DFT results

## MnNiAl2 intermetallic (space group P-3m1)
r²SCAN results
volume per atom: 13.7 Å^3/atom

## K2FeAlO4 (space group Pca21)
r²SCAN+U results
enthalpy of formation: -2.31 eV atom⁻¹

## calcium cadmium oxide (Ca3CdO4) (space group I4/mmm)
r²SCAN results
magnetic moment per atom: 0.00 μ_B/atom

## CoHPO3·H2O (space group Pnma)
r²SCAN+U+rVV10 results
magnetic moment per atom: 0.00 μ_B/atom

## osmium titanium silicide (Os2TiSi) (space group Fm-3m)
r²SCAN+rVV10 results
magnetic moment per atom: 0.00 μ_B/atom

## Li2CdSnS4 (space group Pmn21)
the study of doping limits (r²SCAN, against HSE06's band edges) results
p-type dopability limit above the valence band edge: 1.01 eV
EC − EF at the n-type doping limit: 0.58 eV

## yttrium cobalt silicide (Y3CoSi4) (space group P-62c)
r²SCAN results
remark: the magnetic order is undecided
maximum atomic magnetic moment μ_max: 0.23 Bohr magnetons
magnetic polarization J: 0.02 T
magnitude of the spin polarization at the Fermi level: 8 %
energy of the lowest non-ferromagnetic order relative to the ferromagnetic state: 0.0 meV per magnetic atom

## RbAuSe3 (space group C2/c)
r²SCAN+rVV10 results
magnetic moment per atom: 0.00 μ_B/atom